First-principles data

| crystal | system | theory | remark | Sc-for-N substitution energy vs. solid Sc (Sc source) and NH3(g) less 3/2 H2 (N sink) [eV] |
|---|---|---|---|---|
| Sc substituting for one N atom 4.3 Å below the (100) surface of TiN | Sc does not stay on-site when relaxed | r2SCAN+rVV10 on rescaled rev-vdW-DF2 geometries | the same calculation in rev-vdW-DF2 missed its lab check on pure metals | 10.60 |